DFT results

Calculations on tetragonal AuCl6Cs2Li (No. 139) with r2SCAN+rVV10 shifted to the HSE06 gap yield a refractive index at long wavelengths of 1.95, an electronic permittivity of 3.82, a refractive index at 589 nm of 2.19, a birefringence at long wavelengths of 0.288, a birefringence at 589 nm of 0.434 and an onset of direct absorption at 1 per μm of 2.52 eV.
Calculations on triclinic C8H14CaN4O8S2 (No. 2) with r2SCAN+rVV10 shifted to the HSE06 gap yield a refractive index at long wavelengths of 1.81, an electronic permittivity of 3.27, a refractive index at 589 nm of 1.86, a birefringence at long wavelengths of 0.385, a birefringence at 589 nm of 0.435 and a Abbe number of 20.